Calculations on Pd_6 cluster on the clean TiN(100) surface (not reacted with the substrate) with PBEsol (remark: the same calculation in r2SCAN+rVV10 missed its lab check; a larger cell may hold a lower, longer shape) yield an energy of the heaped or upright form less the flat-lying form of -0.27 eV.
With r²SCAN+rVV10, we obtain for a 3-atom Rh cluster on α-cristobalite SiO2(101) with 4.9 F per nm² (unreacted with the surface) (remark: this method missed its lab check; rests on an intact structure that is metastable against reacting with the surface; the flat form isn't level) an energy of the heaped or upright form less the flat-lying form of 0.07 eV.
With rev-vdW-DF2, we obtain for a 6-atom Ag nanocluster on the Si(100)-(2×1) surface whose dimer atoms are each terminated by one H (not reacted with the substrate) (remark: the same calculation in r2SCAN+rVV10 missed its lab check; rests on an intact structure that is metastable against reacting with the surface; the flat form isn't level) an energy of the heaped or upright form less the flat-lying form of -0.33 eV.